At the DFT (LDA) level, C8H6Br4 (P-1) (remark: doubtful) shows a mean electron effective mass of 2.48 m_e.

At the MN15-L level, trigonal Ca2ZnS3 (P-3m1) shows a mean electron effective mass of 0.46 m_e.

At the DFT (LDA) level, trigonal SnMg2S3 (P3m1) shows a mean electron effective mass of 0.65 m_e.

According to DFT-r2SCAN, SrAl2O4 (P21) (-0.5% biaxial strain in the (100) plane) has a mean electron effective mass of 0.43 m_e.